At the ωB97M-V/SMD//B3LYP-D4 level, the first transition state in the aqueous oxidation of the Ge-Si bond of GeH2(SiH3)-SiH3 (a cluster model of SiGe) by H2O2 with F⁻ (3 further explicit waters, etchant at 1 mol/L, its parts already together, multistep oxidation; at this point: Si-F forms) shows a Ge-Si Wiberg bond order (bond to the leaving group) of 0.87, an intrinsic atomic orbital charge on the central Ge of -0.04 e and an intrinsic atomic orbital charge on the leaving Si of 0.60 e.
According to PBE0-D3(BJ) on r2SCAN+rVV10 geometries, the reaction Si-C + NH3 → Si-NH2 + H-C of one molecule with one Si-C bond in hydrogenated amorphous silicon carbonitride (a-SiCN:H, 21 at.% H, Si₄₆N₃₂C₂₆H₂₈ cell) (at a typical Si–C linkage of 1.9 Å, target Si bonded to 2 N and 2 C, leaving C to 2 H and 2 Si, with Si–C–X angles of 107°, 110° and 112°) (remark: the same calculation in r2SCAN+rVV10 missed its lab check on reaction energies; the glass is a bond-switching model; this glass's gap and easiest reactions may be those of defects) has a reaction energy (from the free gas and the empty glass, negative if favourable) of 0.20 eV.